Calculations on KAg₂NbS₄ (No. 121) with DFT (PBE) yield a volume of 26.1 Å³ per atom.